Calculated properties

- Ba2CrS4 [Pnma]: r2SCAN+rVV10 Cr local moment 1.75 μB
- AsCa4Ge [P4/mmm, tetragonal]: r2SCAN meta-GGA electric field gradient (EFG) Vzz at calcium nuclei -0.99 ×10²¹ V/m², EFG asymmetry parameter η at the Ca site 0.75, Ca quadrupolar coupling magnitude 0.974 MHz, highest Ca NQR frequency 0.196 MHz, electric field gradient (EFG) Vzz at germanium nuclei 1.03 ×10²¹ V/m², EFG asymmetry parameter η at the Ge site 0.00
- ScPd8Bi2 [C2/m]: r2SCAN meta-GGA average Sc Bader charge 1.68 e, average Pd Bader charge -0.34 e, average Bi Bader charge 0.54 e
- Ga2Pd3Sc [P63/mmc, hexagonal]: r2SCAN meta-GGA absorption cross section per unit volume of a small sphere in water from 400 to 700 nm 19 μm²/μm³, absorption cross section per unit volume of a small sphere in water from 700 to 1350 nm 6.1 μm²/μm³
- AsP2Sc3 [Pnma, orthorhombic]: r2SCAN meta-GGA R at λ = 450 nm 40 %, R at λ = 550 nm 41 %, R at λ = 633 nm 42 %, R at λ = 650 nm 43 %
- Ba2MoO6Tm [I4/mmm, tetragonal]: r2SCAN+U shifted to the HSE06 gap (remark: 4f levels left out) calculated onset energy in excess of the band gap Eg 1.90 eV, direct-transition absorption onset at α = 10 × 10⁴ cm⁻¹ 3.15 eV, absorption coefficient at 589 nm from direct transitions 0.098 per μm, maximum theoretical PV efficiency for a 0.5-micrometer-thick absorber (direct absorption only) 3.4 %
- CoF5Sb [C2/c, monoclinic]: r2SCAN+U calculated density 4.89 g/cm3
- Au8BiSr3 [R3m, rhombohedral]: r2SCAN meta-GGA total DOS at the Fermi energy calculated with SOC 0.38 per eV per atom